1. Ba2GdO4 in I4/mmm: r²SCAN magnetic moment per atom 0.86 μB/atom
2. Zr2Al3C4 in P63/mmc: PBEsol volumetric mass density 4.85 g/cm³, energy above the convex hull of competing phases -12 meV/atom, density of states at the Fermi level 0.11 per eV per atom; vs observed: Zr2Al3C4 (P63mc): density 4.73 g/cm³ (ceramic)
3. Sc3InS (101) in No. 62: r²SCAN+rVV10 γ_surf 1.20 J/m^2
4. tetragonal SrHfO3 (110) in No. 140: band alignment in G0W0 (on r²SCAN's bands) (remark: from the mean of two faces 1.5 eV apart; about 1.8 eV more on a face of like energy; the crystal distorts in a learned potential) G₀W₀ ionization energy (IE) of the lowest-energy facet 6.58 eV, electron affinity χ at the G_0W_0 level 0.16 eV
5. HgSiN2 in No. 33: a search for surface states (r²SCAN) calculated intrusion of empty surface bands into the bulk gap 0.00 eV, calculated intrusion of filled surface bands into the bulk gap 0.03 eV, calculated energy range of the band gap covered by surface states 0.03 eV
6. MgPd2In3 in No. 63: r²SCAN bulk modulus 72 GPa
7. MgP2 in No. 33, Si replacing P: the study of a defect (r²SCAN, against HSE06's band edges) defect formation energy at mid-gap under the most favorable growth conditions 1.90 eV
8. Tb2Co2Ni15 in No. 166: r²SCAN mean formation energy of a set of vacancies 1.49 eV
9. HgCd2O3 in No. 12: r²SCAN bulk modulus 73 GPa
10. Ba3Sc2TiO8 in C2/m, no spin: r²SCAN calculated Eg (direct) 2.33 eV
11. cubic Lu2O3, native O interstitial: r²SCAN binding energy of a single interstitial O atom -1.05 eV, change in cell volume induced by one extra oxygen atom 7.5 Å3, ΔM_tot of the cell on adding one O atom 0.00 Bohr magnetons
12. TlGaF6 in No. 148: DD-r²SCANH with spin-orbit coupling calculated energy band gap 7.66 eV
13. Ho2IrGe in Amm2: r²SCAN E_f -0.98 eV/atom
14. PtSb15Si16Te48 in No. 1: r²SCAN+rVV10 largest local moment 0.31 Bohr magnetons, magnetization 0.00 T, energetic preference for ferromagnetism over the lowest-lying alternative ordering -2 meV per magnetic atom
15. Hf4C3P in No. 166: r²SCAN magnetic moment per atom 0.00 μB/atom
16. Mn3TeO6 in R-3: HSE06 E_f -1.66 eV/atom